Computed values

Within SevenNet-0 (machine-learned potential), PZT 50/50 [Pmm2] is found to have a volume of 14 Å³/atom.